ScCuAl4Ge2 [R-3m]
functional: PBEsol
softest optical mode frequency at q = 0 (negative if unstable): 83.04 cm^-1

Sr2Ir2Al7Cd [P2/m]
functional: PBEsol
mean atomic volume: 20.1 Å³ per atom

WHfCSi [R3m, No. 160]
functional: PBEsol
remark: doubtful: the average over energy may be far from the value at the Fermi level itself, and can even change the other way
electronic density of states near the Fermi level (within about 0.2 eV): 0.420 states/eV per atom

CoTiGe [P-62m, No. 189], pressurized to 5 GPa
functional: MS1
electronic density of states near the Fermi level (within about 0.2 eV): 0.478 states/eV per atom
spin polarization ratio near the Fermi energy: 6.25 %
largest atomic spin magnetic moment: 0.908 Bohr magnetons